Simulation summary

Compound, Space group, System, Functional, Result, expt.
CaNi2GeAs, I4mm, -, r2SCAN, mass density 6.24 g/cm³; energy above the convex hull of competing phases 12 meV atom⁻¹; cohesive energy 4.28 eV atom⁻¹; Fermi-level density of states 0.61 per eV per atom, -
Y3Mg2Ru, P4/mmm, -, optB86b-vdW, mass density 4.67 g/cm³; energy above the convex hull of competing phases 18 meV atom⁻¹; Fermi-level density of states 0.74 per eV per atom, -
scheelite-type barium tungstate, -, -, r2SCAN, mass density 6.33 g/cm³; energy above the convex hull of competing phases -91 meV atom⁻¹; cohesive energy 6.44 eV atom⁻¹, density 6.35 g/cm³ (tetragonal)
tetragonal LaSbTe, P4/nmm, -, r2SCAN+rVV10, mass density 6.91 g/cm³; energy above the convex hull of competing phases 6 meV atom⁻¹; cohesive energy 4.64 eV atom⁻¹; Fermi-level density of states 0.22 per eV per atom, -
orthorhombic IrErGe2, Immm, -, r2SCAN, mass density 11.26 g/cm³; energy above the convex hull of competing phases -19 meV atom⁻¹; Fermi-level density of states 0.29 per eV per atom, -
wurtz-stannite SnMnAg2S4, -, -, r2SCAN, mass density 4.55 g/cm³; energy above the convex hull of competing phases 5 meV atom⁻¹; cohesive energy 3.53 eV atom⁻¹, "density 4.574 g/cm³ (agmantinite, orthorhombic, natural mineral, from X-ray cell)"
tetragonal BiOS, I4/mmm, -, r2SCAN+rVV10, mass density 7.64 g/cm³; energy above the convex hull of competing phases 81 meV atom⁻¹; cohesive energy 3.75 eV atom⁻¹, -
hexagonal GaZn2O2N, P63mc, -, r2SCAN, mass density 5.86 g/cm³; energy above the convex hull of competing phases 4 meV atom⁻¹; cohesive energy 4.02 eV atom⁻¹, -
perovskite TiGdO3, -, -, r2SCAN+U, mass density 7.09 g/cm³; energy above the convex hull of competing phases -60 meV atom⁻¹, -
orthorhombic Sn4Au4Ba3, Immm, -, r2SCAN, mass density 8.64 g/cm³; energy above the convex hull of competing phases 35 meV atom⁻¹; cohesive energy 3.66 eV atom⁻¹; Fermi-level density of states 0.58 per eV per atom, -
AuSn5As4, I4/mmm, -, r2SCAN, mass density 7.65 g/cm³; energy above the convex hull of competing phases 34 meV atom⁻¹; cohesive energy 3.15 eV atom⁻¹; Fermi-level density of states 0.40 per eV per atom, -
orthorhombic Ti2ZrN, Cmmm, -, r2SCAN, mass density 5.51 g/cm³; energy above the convex hull of competing phases -13 meV atom⁻¹; cohesive energy 6.07 eV atom⁻¹; Fermi-level density of states 0.37 per eV per atom, -
UCoNi, Imma, no spin, r2SCAN, mass density 14.36 g/cm³; cohesive energy 5.03 eV atom⁻¹; Fermi-level density of states 2.238 per eV per atom, -
rhombohedral InSb2Se4, R-3m, -, r2SCAN+rVV10, mass density 6.07 g/cm³; energy above the convex hull of competing phases 90 meV atom⁻¹; cohesive energy 3.05 eV atom⁻¹; Fermi-level density of states 0.76 per eV per atom, -
monoclinic SnTe5, P2/m, -, r2SCAN+rVV10, mass density 6.51 g/cm³; energy above the convex hull of competing phases 42 meV atom⁻¹; cohesive energy 2.72 eV atom⁻¹; Fermi-level density of states 0.40 per eV per atom, -
Fe2Pt3Al, P4/mmm, -, r2SCAN, mass density 14.29 g/cm³; energy above the convex hull of competing phases 13 meV atom⁻¹; cohesive energy 5.57 eV atom⁻¹; Fermi-level density of states 0.36 per eV per atom, -
tetragonal InCu2BS4, I-4, -, r2SCAN, mass density 4.53 g/cm³; energy above the convex hull of competing phases 27 meV atom⁻¹; cohesive energy 4.03 eV atom⁻¹, -
Sn3Se4, R-3m, -, r2SCAN, mass density 5.85 g/cm³; energy above the convex hull of competing phases 44 meV atom⁻¹; cohesive energy 3.24 eV atom⁻¹; Fermi-level density of states 0.37 per eV per atom, -
monoclinic Al2Ag2Te3Se, C2, -, r2SCAN+rVV10, mass density 5.30 g/cm³; energy above the convex hull of competing phases 15 meV atom⁻¹; cohesive energy 3.47 eV atom⁻¹, -
ThB6, Pm-3m, -, r2SCAN, mass density 7.11 g/cm³; energy above the convex hull of competing phases -31 meV atom⁻¹; cohesive energy 6.68 eV atom⁻¹; Fermi-level density of states 0.20 per eV per atom, "density 6.99 g/cm³ (cubic), cohesive energy 6.26 eV per atom (cubic, atomization energy from thermochemical data at 298 K)"
La3Al4Si6, P-3m1, -, r2SCAN, mass density 4.07 g/cm³; energy above the convex hull of competing phases 1 meV atom⁻¹; cohesive energy 4.69 eV atom⁻¹; Fermi-level density of states 0.34 per eV per atom, -
triclinic LiCrPO4F, P-1, -, r2SCAN+rVV10, mass density 3.45 g/cm³; energy above the convex hull of competing phases -16 meV atom⁻¹; cohesive energy 5.32 eV atom⁻¹, -
Sr2Al, C2/m, -, optB86b-vdW, mass density 2.75 g/cm³; energy above the convex hull of competing phases 38 meV atom⁻¹; Fermi-level density of states 1.08 per eV per atom, -
orthorhombic Sn3RbAs3, Pnma, -, r2SCAN+rVV10, mass density 5.28 g/cm³; energy above the convex hull of competing phases -46 meV atom⁻¹; cohesive energy 3.25 eV atom⁻¹, -
orthorhombic GaMnCa2O5, Pnma, -, r2SCAN, mass density 4.31 g/cm³; energy above the convex hull of competing phases -7 meV atom⁻¹; cohesive energy 5.37 eV atom⁻¹; Fermi-level density of states 0.07 per eV per atom, -
orthorhombic In4AsP3, Amm2, -, r2SCAN+rVV10, mass density 4.98 g/cm³; energy above the convex hull of competing phases 4 meV atom⁻¹; cohesive energy 3.38 eV atom⁻¹, -
triclinic CaMg4O10As2, P-1, ISPIN = 1, r2SCAN+U, mass density 3.38 g/cm³, -
scheelite-type ZnCaF4, -, -, r2SCAN+rVV10, mass density 4.03 g/cm³; energy above the convex hull of competing phases 14 meV atom⁻¹; cohesive energy 4.68 eV atom⁻¹, -
monoclinic Zn2Pb3O8, C2/m, -, r2SCAN, mass density 8.34 g/cm³; energy above the convex hull of competing phases 62 meV atom⁻¹; cohesive energy 3.73 eV atom⁻¹, -
monoclinic WMnYNaO6, P21, -, r2SCAN+U, mass density 6.24 g/cm³; energy above the convex hull of competing phases -14 meV atom⁻¹, -
monoclinic TiZrC, C2/m, -, r2SCAN, mass density 5.48 g/cm³; energy above the convex hull of competing phases 49 meV atom⁻¹; cohesive energy 6.69 eV atom⁻¹; Fermi-level density of states 0.65 per eV per atom, -
cubic manganese dioxide, Fd-3m, -, r2SCAN+U, mass density 4.40 g/cm³; energy above the convex hull of competing phases 67 meV atom⁻¹, "MnO2 (pyrolusite, P42/mnm): density 5.026 g/cm³ (given as specific gravity)"